Computed values

Calculations on Mn₂FeNi (P4mm, tetragonal) (+1.5% [100] uniaxial strain) with DFT (PBEsol) (remark: doubtful) yield a density of states within about 0.2 eV of the Fermi level of 1.133 states/eV per atom, a mean Fermi velocity of 2.955 10⁵ m/s, a spin polarisation near the Fermi level of 19.58 %, a largest spin moment on one atom of 1.799 μB, an energy relative to the unstrained cell of 2.589 meV/atom and a uniaxial stress, positive in tension of 5.168 GPa. Calculations on RuCoNi₂Si₈ (P2/m, monoclinic) (5 GPa) with DFT (PBE) yield a longest distance from Co to its first shell of neighbours of 2.316 Å and a change in volume of -3.087 %.